[HSE] (110) Al1 Mn1 Ni1 Ru1 surface [F-43m], 6.2 Å film: net magnetization = 1.15 μ_B/atom
[HSE] ZnVO3 [Pnma], (001) surface, 10.1 Å film: net magnetization = 0.20 μ_B/atom
[DFT-LDA] In1 Nb6 S8 [P3]: mean density of states in a window of roughly ±0.4 eV centred on EF = 0.362 states/eV per atom
[WC] Ta3Al2C [P4132], (001) surface, 8.8 Å film: work function Φ = 4.11 eV